| formula | system | functional | remark | result |
|---|---|---|---|---|
| amorphous SiCN:H with a hydrogen content of 21 at.% (simulation cell Si46N32C26H28) | reaction Si-N + H2 → Si-H + H-N of one molecule with one Si-N bond, at one 1.79 Å bond picked as typical, with the attacked Si bonded to 4 N, and the leaving N to 3 Si at angles of 115° and 124° to the bond | r²SCAN+rVV10 | this method missed its lab check on reaction energies; the glass is a bond-switching model; this glass's gap and easiest reactions may be those of defects | change in Gibbs free energy on reaction at 1 bar per gaseous species and 25 °C 2.07 eV; change in Gibbs free energy on reaction at 1 bar per gaseous species and 400 °C 2.57 eV; change in Gibbs free energy on reaction at 1 bar per gaseous species and 900 °C 3.25 eV |
| organosilicate glass (SiCOH) with one methyl group to each Si (modelled as Si22C22O33H66) | reaction Si-CH3 + CH3OH → Si-OCH3 + CH4 of one molecule with one Si-CH3 bond, at one 1.85 Å bond picked for a low product, with the attacked Si bonded to 3 O and 1 C, and the leaving C to 3 H and 1 Si at angles of 111°, 111° and 112° to the bond | r²SCAN+rVV10 | this method missed its lab check on reaction energies; the glass is a bond-switching model | reaction free energy ΔG (T = 25 °C, p = 1 bar for each gas, byproduct desorbed into the gas) -1.29 eV; reaction free energy ΔG (T = 400 °C, p = 1 bar for each gas, byproduct desorbed into the gas) -1.16 eV; reaction free energy ΔG (T = 900 °C, p = 1 bar for each gas, byproduct desorbed into the gas) -0.98 eV |
| vitreous Si4O5N2 | reaction Si-N + HBr → Si-Br + H-N of one molecule with one Si-N bond, at one 1.73 Å bond picked as typical, with the attacked Si bonded to 2 O and 2 N, and the leaving N to 3 Si at angles of 107° and 129° to the bond | r²SCAN+rVV10 | this method missed its lab check on reaction energies; a learned potential made the glass; the attacked bond doesn't fully break | change in Gibbs free energy on reaction at 1 bar per gaseous species and 25 °C 2.02 eV; change in Gibbs free energy on reaction at 1 bar per gaseous species and 400 °C 2.63 eV; change in Gibbs free energy on reaction at 1 bar per gaseous species and 900 °C 3.42 eV |
| vitreous As2Se3 | reaction Se-Se + H2O → Se-OH + H-Se of one molecule with one Se-Se bond, at one 2.36 Å bond picked as typical, with the attacked Se bonded to 1 Se and 1 As, and the leaving Se to 1 Se and 1 As at an angle of 108° to the bond | r²SCAN+rVV10 | this method missed its lab check on reaction energies; a learned potential made the glass | change in Gibbs free energy on reaction at 1 bar per gaseous species and 25 °C 1.60 eV; change in Gibbs free energy on reaction at 1 bar per gaseous species and 400 °C 2.14 eV; change in Gibbs free energy on reaction at 1 bar per gaseous species and 900 °C 2.81 eV |